First-principles data

wurtzite AlN (P63mc), C on N's site next to Hf on Al's site, charge +1, spin 1/2, about C3v symmetry, nucleus: Al with 3 N at 1.87 to 1.89 Å and 1 C at 1.97 Å, 1.97 Å from the atom with the most spin, mean of 3 alike | r2SCAN on HSE06 geometries | ²⁷Al quadrupolar coupling constant 2.71 MHz | ∫(ρ↑ − ρ↓) dV over the atom's Voronoi cell 0.003 electrons
alpha-Al₂O₃ (R3̄c), complex of a hafnium atom occupying an aluminum lattice site and a calcium atom occupying an aluminum lattice site, charge -1, spin 1/2, about C3 symmetry, nucleus: Al with 6 O at 1.84 to 2.01 Å, 3.52 Å from the atom with the most spin, mean of 3 alike | DD-PBE0 on HSE06 geometries | ²⁷Al quadrupolar coupling constant -4.39 MHz | ∫(ρ↑ − ρ↓) dV over the atom's Voronoi cell 0.001 electrons